First-principles data

Zr6Mn7 in #12
functional: r²SCAN+rVV10
remark: the magnetic order is undecided
net magnetization: 0.22 μB/atom